1. monoclinic KInP2S7 in C2, neutral S monovacancy (site 2 of 4), 33-atom host supercell, chemical potentials taken from the elemental phases: PET-MAD-S 1.6 (machine-learned potential) formation energy E_f 1.25 eV